IrAlCu2 [P4mm] by DFT-PBEsol => B_0 194 GPa
ScInPbCl₆ [P312, no. 149] by OFR2 => theoretical electronic band gap 2.88 eV